Task: estimate the DFT-r2SCAN result for Ga<sub>6</sub>AlN<sub>7</sub> (R3m).
Answer: mean electron mass 0.19 m_e

Task: estimate the DFT-PBEsol result for Ca2IrH5 (I4mm).
Answer: mean electron mass 0.62 m_e

Experimentally, Cd2PbO4 (amorphous) has an electron mass of 0.3 m_e.
Task: estimate the PBEsol+U result for Cd<sub>2</sub>PbO<sub>4</sub> (C2/m) (remark: doubtful: the gap is so narrow that the bands may be inverted).
Answer: mean electron mass 0.89 m_e

Q: What does EV93 give for NaCaBN<sub>2</sub> (I-4m2)?
A: The mean electron mass is 0.54 m_e.